Simulation summary

| formula | space group | method | ΔE relative to R-3c [meV/atom] |
|---|---|---|---|
| ilmenite-type LiNbO3 | R-3 | SevenNet-l3i5+D3(BJ) (machine-learned potential) | -4.61 |
| LAO (LaAlO3) | I4/mcm | PBEsol | 0.20 |